{"compound": "SSe₂Te₃Zn₆", "space_group": "P3m1", "method": "PBEsol", "lowest q = 0 optical phonon frequency ν_opt (minus sign if imaginary) [cm^-1]": 27.44, "lattice thermal conductivity at room temperature, averaged over x, y and z [W/(m·K)]": 7.256, "in-plane (⊥ c) lattice thermal conductivity at room temperature [W/(m·K)]": 8.094, "mean phonon thermal conductivity κ_ph at room temperature, excluding phonon-isotope scattering [W/(m·K)]": 7.503}
{"compound": "As₂F₂O₆Ti", "space_group": "P-3", "method": "SevenNet-l3i5+D3(BJ) (machine-learned potential)", "ΔE_f [eV/atom]": -1.87}
{"compound": "AcAs₄K₂LaLi₄", "space_group": "C2/m", "method": "PET-MAD-S 1.6 (machine-learned potential)", "V/N [Å3/atom]": 25.2}
{"compound": "Al2B3N5", "space_group": "R3m", "system": "-0.75% biaxial strain in the (0001) plane", "method": "r2SCAN", "strain perpendicular to the (0001) plane [%]": 0.176}